Calculations on a dilute V solute in B2 FeCo in Pm-3m with r2SCAN yield a heat of solution of V of 0.09 eV, a heat of solution of V at saturation of 0.26 eV and a change of volume by one atom of V of 0.6 Å³.
With r2SCAN, we obtain for NiCu31Ge4 in Pm a shear modulus of 49 GPa and a Young's modulus of 132 GPa.